Q: What does r2SCAN+rVV10 give for the tetragonal RbNaS (100) surface in P4/nmm (a half layer of RbNaS termination above RbNaS)?
A: The surface energy is 0.53 J/m².

Q: What does r2SCAN+rVV10 give for the (101) surface of TlCdBr3 in Pnma (ending in Tl over Br, Tl, Br, Br and Cd)?
A: The surface energy is 0.35 J/m².

Task: estimate the r2SCAN+rVV10 result for the monoclinic In₂SnSe₄ (001) surface in C2/m (a half layer of SnSe₂ termination above In).
Answer: surface energy 0.42 J/m²

Q: What does r2SCAN meta-GGA give for the β-niobium hemicarbide (0001) surface (a half layer of C termination above 3 Nb)?
A: The surface energy is 3.24 J/m².